When HCOOH* → HCOO* + H* on Ru(0001) already carrying 2.9 × 10¹⁴ PF₃/cm² (supercell area of 1.02 nm²) is calculated with harmonic transition-state theory on optB88-vdW//rev-vdW-DF2 (remark: the same calculation in rev-vdW-DF2 missed its lab check on clean surfaces' barriers), the 200 °C forward rate constant, log10(k/s⁻¹) is 10.9, the 300 °C forward rate constant, log10(k/s⁻¹) is 11.3, the 400 °C forward rate constant, log10(k/s⁻¹) is 11.6 and the log10 k_b (s⁻¹ per site, unit coverages) at 300 °C is 2.6.
When an In atom (with a share of the trapped electrons; neighbours O at 2.13, 2.18, 2.20 and 2.23 Å; nearest metal In at 2.85 Å; 1.86 Å from the defect) at an O vacancy holding one H (charge -1; as H on metal; the missing O was bonded to 3 In; nearest metals In at 1.9 Å, In at 2.0 Å, In at 2.7 Å, Zn at 3.0 Å and Zn at 3.1 Å) in amorphous indium-zinc oxide (2:1 In:Zn) is calculated with HSE06 on r2SCAN geometries (remark: such values missed their lab check, which had only other elements; a learned potential made the glass; it may ionize in a larger cell; metals trap two of the electrons, and in HSE06 such forms are almost never as stable as charge +1), the ¹¹⁵In quadrupolar coupling constant C_Q is -179 MHz and the quadrupole asymmetry parameter η is 0.12.